Calculated properties

Crystal  Symmetry  Case  Functional  Remark  Result  experimental value
(1 0 0) Rb2PdAgF6 surface  I4/mmm  film 9.2 angstroms in thickness  PBEsol  -  mean distance to the nearest neighbour 2.185 Å; distance between the film's outermost nuclei 8.679 Å; shortest distance between two atoms 1.941 Å  -
(1 1 0) TiRu2Al surface  P4/mmm  film 10.7 angstroms in thickness  PBEsol  -  mean distance to the nearest neighbour 2.570 Å; distance between the film's outermost nuclei 8.556 Å; shortest distance between two atoms 2.538 Å  -
(11-20) W6Mo surface  R-3  film 6.0 angstroms in thickness  MACE-MPA-0 (machine-learned potential)  -  surface energy 3.5 J/m²  -
Mn3Au3Sn2  Amm2  -  MACE-MPA-0 (machine-learned potential)  -  formation energy 0.0 eV per atom  -
NiAgCu2Al2  P4mm  (110) surface, 4.3 Å film  AM05  doubtful  density of states within about 0.2 eV of the Fermi level 0.488 states/eV per atom  -
2H-vanadium disulfide  -  -  PBE+D3(BJ)  -  magnetic moment 0.3 μB per atom  -
niobium phosphide (NbP)  I41md  (1 1 0)-oriented surface, film 7.0 angstroms in thickness  PBEsol  -  work function 4.0 eV  -
TiPtSe2STe  -  free-standing 2D crystal  WC  doubtful: it includes the strain energy of another functional's geometry  formation energy -0.7 eV per atom  -
(1 1 0) CsCl-type GdCd surface  Pm-3m  film 21.0 angstroms in thickness  PBEsol  -  mean distance to the nearest neighbour 3.193 Å; distance between the film's outermost nuclei 18.40 Å; shortest distance between two atoms 3.175 Å  -
(11-20) GaAlSb2 surface  R3m  film 4.4 angstroms in thickness  revPBE  -  electron affinity 3.5 eV  -
SrSiO3  Pm-3m  neutral O vacancy, 40-atom cell  PBEsol  -  calculated widest gap near the Fermi level 1.256 eV; calculated gap between filled and empty levels 1.256 eV  -
AlInBPAs2  C2221  -  MACE-MPA-0+D3(BJ) (machine-learned potential)  -  formation energy 0.0 eV per atom  -
ZrTaAlC  P-3m1  neutral vacant Al site (Va_Al), pure-element reservoirs, 32-atom supercell  PBE  doubtful  formation energy 2.9 eV  -
AlIn3AsSb3  R3m  -  HSE03  -  calculated band gap 0.6 eV  -
TaWSi4  C2/m  -  PBEsol  -  density of states within about 0.4 eV of the Fermi level 0.246 states/eV per atom  -
ZrGeO4  I41/a  -  LDA  doubtful: it includes the strain energy of another functional's geometry  formation energy -3.0 eV per atom  -
AlInO3  R3c  -  r2SCAN  -  calculated smallest direct gap 3.099 eV  -
sodium tantalate (NaTaO3)  R3c  (11-20)-oriented surface, film 8.2 angstroms in thickness  rev-vdW-DF2  -  calculated band gap 2.9 eV  bulk NaTaO3 (perovskite): band gap = 4.0 eV (approximate value)
(1 0 0) tetragonal tungsten disilicide surface  I4/mmm  film 9.7 angstroms in thickness  PBE  -  work function 4.9 eV  WSi2 (I4/mmm): work function = 4.62 eV
Ga3ScAl2N6  P31m  -  HSE06  -  calculated widest gap near the Fermi level 3.889 eV; calculated gap between filled and empty levels 3.889 eV  -
Hf5C2N3  C2/m  O on the N site (O_N) (site 2 of 2), 1 of 9 replaced  PBE  -  lattice constant a 5.637 Å; lattice constant b 3.253 Å; lattice constant c 13.38 Å; mean distance from the doped site to its 6 nearest neighbours 2.386 Å; change in volume per atom 0.254 %  -
Ge4S2SeTe  Pm  sheet, 1 layer  HSE06@PBE  -  calculated smallest direct gap 1.611 eV  -
PdNiGeSi  Pmn21  (100) surface, 10.0 Å film  r2SCAN  -  work function 4.7 eV  -
Al2SeS  P3m1  -  PBE+D3(BJ)  -  formation energy -0.8 eV per atom  -
wurtzite ZnS  P63mc  (10-10) surface, 16.4 Å film  PBEsol  -  ionization energy 6.0 eV  ZnS (phase not stated): ionisation energy = 7.6 eV
MgCd2ZnS4  I-4  -  HSE06@PBE  -  calculated band gap 2.9 eV  -
GeSiO4  C2221  (110) surface, 14.9 Å film  PBEsol  -  surface energy 1.0 J/m²  -
BiSbSeTe2  Cm  -  PBE+D3(BJ)  -  lattice constant a 7.356 Å; lattice constant b 4.247 Å; lattice constant c 19.77 Å  -
cobalt (Co)  -  thin (0001)-oriented layer, about 8 Å thick, with iridium in place of the outermost cobalt  PBEsol  -  density of states within about 0.2 eV of the Fermi level 1.119 states/eV per atom; spin polarisation near the Fermi level -4.98 %; largest spin moment on one atom 1.646 μB  -
TiW4  C2/m  (110) surface, 8.4 Å film  r2SCAN  -  density of states within about 0.2 eV of the Fermi level 0.788 states/eV per atom  -
MgAl4  C2/m  -  MEAM (force field)  -  volume 18 Å³ per atom  -
dicobalt phosphide (Co2P)  I4/mmm  neutral vacant P site (Va_P), biaxial ε∥ = +1.5% on (001), 24 atoms/cell  PBEsol  doubtful  density of states within about 0.4 eV of the Fermi level 1.080 states/eV per atom; spin polarisation near the Fermi level -28.42 %  -